Computed values

ZrN [Fm-3m], in tension along [100], other stresses relaxed by r²SCAN (remark: past the first instability in r2SCAN) → Zr-N bond length (most elongated bond of this type) under a tensile strain of 10% 2.522 angstrom, Zr-N bond length (most elongated bond of this type) under a tensile strain of 12.5% 2.580 angstrom, Zr-N bond length (most elongated bond of this type) under a tensile strain of 15% 2.637 angstrom